DFT results

When Zn at the Ga position (ZnGa) in AuGaNi₂ in P4/mmm (on 1 of 8 sublattice sites) is calculated with DFT-r2SCAN (remark: doubtful: the average over energy may be far from the value at the Fermi level itself, and can even change the other way), the density of states within about 0.4 eV of the Fermi energy is 0.708 states/eV per atom.
We ran LAK on PdSn₂ in Fm-3m (remark: doubtful) and found that its density of states within about 0.4 eV of the Fermi energy is 0.375 states/eV per atom.
We ran r2SCAN+D3(BJ) on Se₄SnZr in P-1 and found that its density of states within about 0.4 eV of the Fermi energy is 0.239 states/eV per atom, its GH is 16.07 GPa, its Young's modulus (Voigt–Reuss–Hill average) is 41.18 GPa and its ν (Hill average) is 0.281.
When O at the N position (ON) (next to 3 Ca and 3 Nb) in Ca₄HfN₈Nb₃ in R-3m (12.5% O doping) is calculated with DFT-HSE06, the density of states within about 0.4 eV of the Fermi energy is 0.265 states/eV per atom.
We ran DFT-PBEsol on Sn at the Ti position (SnTi) in dititanium carbide in I4₁/amd (on 1 of 16 sublattice sites) and found that its density of states within about 0.4 eV of the Fermi energy is 0.557 states/eV per atom.
We ran v2-sregTM on a neutral Au interstitial in Ca2Au3Zn6 in P31m (33-atom cell) and found that its density of states within about 0.4 eV of the Fermi energy is 0.390 states/eV per atom.
We ran DFT-PBEsol on neutral antisite Ga on the Sb sublattice (GaSb) (next to 6 Ga) in Ga₂In₂PSb₃ in R-3m (32-atom host supercell) and found that its density of states within about 0.4 eV of the Fermi energy is 0.453 states/eV per atom.
When FePd₆Zn₅ in C2/m is calculated with BEEF-vdW, the density of states within about 0.4 eV of the Fermi energy is 0.398 states/eV per atom, the spin polarization near the Fermi level is -40.77 % and the highest spin moment of any atom is 3.041 μB.
When a neutral Pd vacancy (VPd) (next to 4 Cu and 8 Pd) in BiCuPd₆ in P4/mmm (32-atom host supercell) is calculated with DFT-HSE06, the density of states within about 0.4 eV of the Fermi energy is 0.572 states/eV per atom.
We ran DFT-r2SCAN on Al at the Ga position (AlGa) in D03 Fe₃Ga (on 1 of 8 sublattice sites) and found that its density of states within about 0.4 eV of the Fermi energy is 0.742 states/eV per atom, its spin polarization near the Fermi level is -54.91 %, its net magnetic moment of the simulation cell (spin only) is 60.9 μB and its highest spin moment of any atom is 2.708 μB.
We ran DFT-r2SCAN on Sb at the Si position (SbSi) in GeSiSn₂ in P-6m2 (on 1 of 8 sublattice sites) (remark: doubtful) and found that its density of states within about 0.4 eV of the Fermi energy is 0.183 states/eV per atom.
We ran DFT-HSE06 on neutral antisite Zr on the Ti sublattice (ZrTi) (site 1 of 2) in N₇Ti₃Zr₄ in P-1 (28-atom host supercell) and found that its density of states within about 0.4 eV of the Fermi energy is 0.310 states/eV per atom.
We ran r2SCAN+rVV10 on K at the La position (KLa) in infinite-layer LaNiO₂ (on 1 of 8 sublattice sites) and found that its density of states within about 0.4 eV of the Fermi energy is 0.123 states/eV per atom, its net magnetic moment of the simulation cell (spin only) is 5.948 μB and its highest spin moment of any atom is 0.785 μB.
We ran DFT-r2SCAN on neutral antisite As on the Se sublattice (AsSe) in AsSc₂Se in P4/mmm (32-atom host supercell) and found that its density of states within about 0.4 eV of the Fermi energy is 0.358 states/eV per atom.
When neutral antisite Nb on the Al sublattice (NbAl) in Al₄Mo₁₁Nb in I-42m (32-atom host supercell) is calculated with DFT-r2SCAN, the density of states within about 0.4 eV of the Fermi energy is 0.448 states/eV per atom.
We ran OFR2 on La at the Sc position (LaSc) (12-fold site) in AsSc₃Te in P2₁/m (on 1 of 18 sublattice sites) and found that its density of states within about 0.4 eV of the Fermi energy is 0.809 states/eV per atom.
We ran r2SCAN+D3(BJ)-ATM on LuCu2Si2 in I4/mmm and found that its density of states within about 0.4 eV of the Fermi energy is 0.202 states/eV per atom.
When neutral antisite Au on the Zr sublattice (AuZr) (14-fold site) in AuPdZr₄ in P4/mmm (24-atom host supercell) is calculated with DFT-PBEsol, the density of states within about 0.4 eV of the Fermi energy is 0.806 states/eV per atom.
When V3Te2 in I4/mmm is calculated with HSE06+D3(BJ), the density of states within about 0.4 eV of the Fermi energy is 0.514 states/eV per atom.
When RuN2 in Pnnm is calculated with DFT-PBEsol, the density of states within about 0.4 eV of the Fermi energy is 0.486 states/eV per atom.
We ran r2SCAN+rVV10 on a neutral interstitial N atom (Nᵢ) in GeNbSi₃W in P4mm (24-atom host supercell) and found that its density of states within about 0.4 eV of the Fermi energy is 0.304 states/eV per atom.
When NbW2MoSe8 in Cm is calculated with HSE06+D3(BJ), the density of states within about 0.4 eV of the Fermi energy is 0.199 states/eV per atom.
When Li at the Ag position (LiAg) (13-fold site) in Ag₄BaMg₂Zn in R-3m (on 1 of 16 sublattice sites) is calculated with DFT-HSE06, the density of states within about 0.4 eV of the Fermi energy is 0.381 states/eV per atom.
We ran r2SCAN+SOC on AgCu₄U in F-43m (remark: not the ground state) and found that its density of states within about 0.4 eV of the Fermi energy is 0.709 states/eV per atom, its highest spin moment of any atom is 2.080 μB and its maximum absolute local orbital moment is 1.242 μB.
When La3Al2O7 in I4/mmm is calculated with r2SCAN+rVV10, the density of states within about 0.4 eV of the Fermi energy is 0.175 states/eV per atom.
We ran v2-sregTM on a neutral Al vacancy (VAl) (4-fold site) in Al₃LaSi in I4mm (25-atom host supercell) and found that its density of states within about 0.4 eV of the Fermi energy is 0.466 states/eV per atom.
We ran DFT-r2SCAN on Cd at the In position (CdIn) in Co₃InY₃ in Cmcm (on 1 of 6 sublattice sites) and found that its density of states within about 0.4 eV of the Fermi energy is 0.841 states/eV per atom, its spin polarization near the Fermi level is -26.57 %, its net magnetic moment of the simulation cell (spin only) is 12.86 μB and its highest spin moment of any atom is 1.312 μB.
We ran DFT-r2SCAN on Ag₄IrPt₇Zr₄ in Immm (middle impurity pair) and found that its density of states within about 0.4 eV of the Fermi energy is 0.359 states/eV per atom.
We ran r2SCAN+SOC on vanadium at the W position in RuW₃ in Pm-3n (on 1 of 24 sublattice sites) and found that its density of states within about 0.4 eV of the Fermi energy is 0.889 states/eV per atom.
We ran rev-vdW-DF2 on a neutral S vacancy (VS) (site 4 of 6) in S₃Sn₂Te in P3m1 (48-atom host supercell) and found that its density of states within about 0.4 eV of the Fermi energy is 0.236 states/eV per atom.
When a neutral Si vacancy (VSi) (site 1 of 3) in C₂Ge₃Si₃ in Pmm2 (32-atom host supercell) is calculated with TM, the density of states within about 0.4 eV of the Fermi energy is 0.119 states/eV per atom.
When Li substituting for Zr in rock-salt ZrN in Fm-3m (3.7% Li) is calculated with mBEEF, the density of states within about 0.4 eV of the Fermi energy is 0.279 states/eV per atom.